Computed values

Crystal & Space group & System & Method & Remark & Result \\
\hline
gaseous MoCp(CO)(NO) & - & name: carbonyl(cyclopentadienyl)(nitrosyl)molybdenum & ωB97M-V without VV10//ωB97X-D3(BJ) & not checked against measurements & mean static electronic polarizability volume α′ 18.5 Å^3 \\
the reaction Ti(N(CH3)2)2Cl2* + SiH3* → Ti(N(CH3)2)2Cl* + SiH3Cl* on Si-terminated C54-TiSi2(111) & - & - & harmonic transition-state theory on RPBE//rev-vdW-DF2 & - & lg(k$_{f}$/s⁻¹) at 200 °C, site-normalised, unit coverages -0.4; lg(k$_{f}$/s⁻¹) at 300 °C, site-normalised, unit coverages 1.8; lg(k$_{f}$/s⁻¹) at 400 °C, site-normalised, unit coverages 3.4 \\
gas-phase dissociative ionization e⁻ + ZnEt2(py) → ZnEt(py) + C2H5⁺ + 2 e⁻ & - & py: pyridine & B2GP-PLYP-D3(BJ)//ωB97X-D3(BJ) & not checked against measurements & 0 K thermochemical threshold energy 10.85 eV \\
reaction Al(C2H5)(EtCp)* → Al(C2H5)* + (EtCp)* on Al/Ni-terminated NiAl(110) & - & - & optB88-vdW//rev-vdW-DF2 & the same calculation in rev-vdW-DF2 missed its lab check & reaction barrier measured from the adsorbed reactant 0.42 eV \\
BH adsorbed on Ni(111) & - & - & RPBE//rev-vdW-DF2 & the same calculation in rev-vdW-DF2 missed its lab check & formation energy ΔE$_{f}$ with respect to gaseous BH$_{3}$ and H$_{2}$ -1.13 eV \\
rutile TiO$_{2}$ with 2 Ti replaced by Al and 1 oxygen vacancy in a supercell of 8 formula units & - & lowest arrangement found, (101) film strained 50% of the way to the lattice of SnO2, space group P1, the ideal rutile cell's axes, single domain at 0 K and fixed strain & r²SCAN+rVV10 with PBEsol's Born charges and ε∞ & this method missed its lab check; the cell is polar, so this may be a frozen ferroelectric's response; undoped rutile TiO2 comes out much too soft & Tr(ε$_{static}$)/3 47.9; static out-of-plane permittivity 65.8; static dielectric constant along a 28.1; static dielectric constant along b 29.2; ε$_{c}$(0) 86.6 \\
gaseous ethylenediamine & - & N atom (bonded to 2 H and C; N-C 1.46 Å), isolated molecule & r²SCAN on r²SCAN+rVV10 geometries & - & Bader charge on N in the ground state -1.19 e; Bader atomic charge q(N) in the core-hole final state, hole charge counted -1.20 e \\
a-SiO$_{2}$ (1 OH per 6 Si, Si$_{36}$O$_{75}$H$_{6}$ supercell) & - & one Kr atom, at one cell's bottleneck, in a ring of 9 Si and 9 O atoms, centred 2.09 Å from the nearest atom of the undisturbed glass, closest contact Kr to O 2.74 Å & transition-state theory on r²SCAN+rVV10 & not checked against measurements; the glass is a bond-switching model; uncertain by an order of magnitude or more; a real film may be far more permeable & log_10 of the 200 °C dilute-gas permeability through that cell, expressed in mol s⁻¹ m⁻¹ Pa⁻¹ -33.8; log_10 of the 400 °C dilute-gas permeability through that cell, expressed in mol s⁻¹ m⁻¹ Pa⁻¹ -28.0 \\
V2GeC & P63/mmc & - & r²SCAN + Boltzmann transport with electron-phonon scattering & this method missed its lab check & phonon-limited electrical resistivity along a at 295 K 28.2 μΩ·cm; electron-phonon resistivity at 295 K along [001] 30.7 μΩ·cm; electron-phonon resistivity ρ$_{e}$-ph at 295 K (inverse of the orientationally averaged conductivity) 29.0 μΩ·cm; carrier mean free path of the electrons at 295 K, as the ρλ product over the electron-phonon resistivity 3.94 nm \\
loss of one H atom from adsorbed CH$_{3}$CH$_{2}$CH$_{2}$ to the Rh(111) surface, leaving CH$_{3}$CHCH$_{2}$* and H* & - & - & harmonic transition-state theory on RPBE//rev-vdW-DF2 & - & decadic logarithm of the forward rate coefficient in s⁻¹ at 200 °C 9.8; decadic logarithm of the forward rate coefficient in s⁻¹ at 300 °C 10.4; decadic logarithm of the forward rate coefficient in s⁻¹ at 400 °C 10.8; common logarithm of the rate constant of the back reaction in s⁻¹ per site, at 300 °C and unit coverages 6.3 \\
zinc-blende SiGe & F$\bar{4}$3m, no. 216 & complex of antimony on the silicon site and a hydrogen interstitial defect, an ordered alloy, net spin 0 μB at charge +2 and 1 μB at charge +1, in a metastable form at charge +1 & DD-r²SCAN & one charge is never the lowest (negative U); the pair isn't bound at some charges; such values missed their lab check & E(q = +2, R$_{eq}$ of q = +1) − E(q = +2, R$_{eq}$ of q = +2) 0.07 eV; Huang–Rhys S of the final charge state +2 after a vertical transition at the geometry of charge state +1 3.4; effective mode energy in charge state +2, one-dimensional +2/+1 configuration coordinate 21 meV; E(q = +1, R$_{eq}$ of q = +2) − E(q = +1, R$_{eq}$ of q = +1) 0.07 eV; Huang–Rhys S of the final charge state +1 after a vertical transition at the geometry of charge state +2 3.4; effective mode energy in charge state +1, one-dimensional +2/+1 configuration coordinate 21 meV \\
HfOsSi & P$\bar{6}$2m, no. 189 & r2SCAN structure & HSE06 & - & ρ₀λ product along a (constant mean free path approximation) 39.1 ×10⁻¹⁶ Ω m²; resistivity–mean free path product for transport along c, constant-λ approximation 7.01 ×10⁻¹⁶ Ω m²; resistivity times electron mean free path (same λ for all states, from the directional mean of the conductivity) 15.5 ×10⁻¹⁶ Ω m² \\
interstitial H in amorphous InGaZnO4 of low density (4.75 g/cm³) & - & - & DD-PBE0 & a learned potential made the glass; not checked against measurements & sample-to-sample standard deviation of the transition level ε(+1/-1) between the lowest-energy sites of the respective charge states, with only the hydride counted at q = -1 0.12 eV; sample-to-sample standard deviation of the +1/-1 charge-state transition level, between the ground-state sites of each charge 0.13 eV \\
4H-silicon carbide & P6$_{3}$mc, no. 186 & hydrogen interstitial defect, 4H polytype, charge -1 & r2SCAN & such values missed their lab check; the frozen core may make Si's shifts 10 to 20% too large & ΔE$_{B}$(Si 2p) relative to the perfect crystal (initial state, mean of 4 atoms 1.8 Å from the defect centre) -0.43 eV; ΔE$_{B}$(Si 2p) relative to the perfect crystal (initial state, mean of 5 atoms 3.6 Å from the defect centre) -0.39 eV \\
proton dissociation step [Zn(C$_{2}$H$_{3}$N$_{3}$)(H$_{2}$O)$_{5}$]^2+ <=> [Zn(C$_{2}$H$_{2}$N$_{3}$)(H$_{2}$O)$_{5}$]^+ + H^+ in water & - & ligand, in any protonation state: 1,2,4-triazole & LC-ωPBE-D3(BJ)/SMD//B3LYP-D4 with no outer waters and a literature proton hydration energy & the same calculation in ωB97M-V/SMD missed its lab check; the method's mean absolute error on like measurements is 4.1 log units & −log K$_{a}$ at 25 °C 9.6 \\
zinc-blende boron nitride & - & tantalum interstitial defect & G₀W₀@r²SCAN + r²SCAN relaxation energies & a lower state may be missing; spin-orbit coupling matters here, and is left out; less sure for a partly filled d or f shell; an unsure finite-size correction; a charge may not be stable; the host's gap may be too narrow; not converged with the cell's size; not checked against measurements & (3+/2+) defect level above the top of the valence band 2.19 eV \\
HfNi4As2 & P42/mnm & r2SCAN structure & PBEsol & - & ρ₀λ product along a (constant mean free path approximation) 14.2 ×10⁻¹⁶ Ω m²; resistivity–mean free path product for transport along c, constant-λ approximation 9.35 ×10⁻¹⁶ Ω m²; resistivity times electron mean free path (same λ for all states, from the directional mean of the conductivity) 12.1 ×10⁻¹⁶ Ω m² \\
Si(GeH$_{3}$)$_{2}$(OH)-GeH$_{3}$ cluster model of SiGe in the second intermediate state of silicon–germanium bond scission by HF$_{2}$⁻ in water & - & 3 further explicit waters, etchant at 1 mol/L, associative path; at this point: with the bond broken and a new group on the center & ωB97M-V/SMD//B3LYP-D4 & a structure keeps a stray imaginary mode & IAO charge on the central Si atom 1.17 e; IAO charge on the leaving Ge -0.13 e; bond order (Wiberg) of the new Si–F linkage 0.58 \\
hydroxylated α-Al2O3(0001), with 15.3 bridging OH per nm² & - & etch step *Al + *OH + HF(g) + NH3(g) → *Al-F + H2O(g) + NH3(g) (HF turning OH into H2O, with NH3 as the proton's relay), 1.37 nm² cell & r²SCAN+rVV10 & a surface atom is also pulled from its site & zero-point energy correction to the reaction energy, from separated reactants to separated products -0.01 eV \\
bcc W Σ13(510)[001] symmetric tilt GB & - & - & RPBE & the same calculation in r2SCAN missed its lab check & γ$_{GB}$ 2.199 J/m2 \\
gaseous RhCp(CO)(PH3) & - & name: carbonyl(cyclopentadienyl)(phosphine)rhodium & binary-encounter-Bethe (BEB) theory on Hartree-Fock orbitals with an ωB97M-V threshold & not checked against measurements; Hartree-Fock's electronic state may differ from DFT's & total electron-impact ionization cross section Q$_{ion}$(50 eV) 21.8 Å²; total electron-impact ionization cross section Q$_{ion}$(70 eV) 23.1 Å²; total electron-impact ionization cross section Q$_{ion}$(100 eV) 22.7 Å²; total electron-impact ionization cross section Q$_{ion}$(200 eV) 18.3 Å²; total electron-impact ionization cross section Q$_{ion}$(500 eV) 10.9 Å²; total electron-impact ionization cross section Q$_{ion}$(1000 eV) 6.62 Å² \\
exchange reaction Rh(CH$_{2}$CHCH$_{2}$)(CO)$_{2}$(g) + Zn(C$_{2}$H$_{5}$)$_{2}$(g) → Rh(C$_{2}$H$_{5}$)(CO)$_{2}$(g) + Zn(CH$_{2}$CHCH$_{2}$)(C$_{2}$H$_{5}$)(g) & - & - & r²SCAN-D4//ωB97X-D3(BJ) & not checked against measurements & ΔH$_{r}$(T = 298 K) 93.0 kJ mol⁻¹ \\
the reaction Ta(NH)F2* → Ta(HF)NF* on N-terminated ε-TaN(10-11) & - & - & r²SCAN+rVV10//rev-vdW-DF2 & this method puts whole depositions too far uphill & ΔE$_{r}$ (each adsorbed species calculated separately) 1.90 eV \\
AlN (wurtzite), Zn content 16.7% and Hf content 16.7% of cation sites & - & stress-free, one quasi-random Al32Zn8Hf8N48 cell & r2SCAN & - & longitudinal wave velocity along the c axis at constant electric displacement 7.53 km/s \\
a-In–Ga–Zn–O with cation ratio In:Ga:Zn = 2:1:1 & - & Ga atom (bonded to 6 O at 1.90 to 2.27 Å), defect-free, quenched sample 3 & r2SCAN & such values missed their lab check; a learned potential made the glass & ⁷¹Ga quadrupole coupling constant (C_Q) 10.0 MHz; η$_{Q}$ 0.28 \\
a-In–Ga–Zn–O with cation ratio In:Ga:Zn = 3:2:1 & - & O atom (bonded to 3 In; to 3 In and 1 Ga without the defect; 3.53 Å from the defect) at interstitial H (charge -1; as a hydroxyl; nearest metals In at 2.6 Å, In at 2.7 Å, In at 2.9 Å, In at 2.9 Å and Ga at 3.2 Å) & HSE06 on r²SCAN geometries & such values missed their lab check; a learned potential made the glass; it may ionize in a larger cell; metals trap two of the electrons, and in HSE06 such forms are almost never as stable as charge +1 & ¹⁷O quadrupolar coupling constant C_Q -3.65 MHz \\
beta-silicon nitride & - & complex of carbon on the nitrogen site and a nitrogen monovacancy, charge -1, spin 1/2, on the N site with 3 Si at a mean 1.73 Å and the N site with 3 Si at a mean 1.74 Å, about Cs symmetry, nucleus: N with 3 Si at 1.72 to 1.77 Å, 1.77 Å from the atom with the most spin & r²SCAN on HSE06 geometries & - & quadrupolar coupling constant C$_{Q}$ for nitrogen-14 -2.20 MHz; integrated spin magnetization in the atom's Voronoi volume 0.080 electrons \\
gaseous Al(NCO)3 & - & name: tris(isocyanato)aluminium & ωB97X-D3(BJ) & - & r(Al-N) (center to ligand) 1.748 Å; N–Al–N angle 120 degrees \\
RuTi & Pm$\bar{3}$m, no. 221 & cobalt diffusion by exchange with a vacancy, on Ru's site, paired with a vacancy of Ru, rich limits set by the pure elements or spontaneous vacancies, ignoring other compounds & r2SCAN & this method missed its lab check; an upper bound; diffusion in real samples may be far faster & activation energy for diffusion including vacancy formation in the ruthenium-rich limit 7.06 eV; activation energy for diffusion including vacancy formation in the titanium-rich limit 5.36 eV \\
SiFI_ads → SiI_ads + F_ads on silicon-terminated tetragonal WSi$_{2}$(112) & - & - & optB88-vdW//rev-vdW-DF2 & not checked against measurements & ΔE$_{r}$ (each adsorbed species calculated separately) -0.30 eV \\
atomic hydrogen adsorbed on the Ni–Si-terminated (111) surface of NiSi & - & axes b < a < c, 1.3 H atoms/nm², most stable site & BEEF-vdW on rescaled rev-vdW-DF2 geometries & the same calculation in rev-vdW-DF2 missed its lab check on pure metals & energy change per hydrogen atom adsorbed from H$_{2}$ gas (negative if energy is released) -0.57 eV \\
monoclinic (P21/c) HfO2 with Bi on 12.5% of the cation sites and compensating vacancies on 3.12% of the O sites & - & stress-free, one quasi-random Hf28Bi4O62 cell & HSE06 & not checked against measurements & shortest pseudocubic lattice parameter 5.178 Å; intermediate pseudocubic lattice parameter 5.217 Å; maximum pseudocubic lattice parameter 5.404 Å \\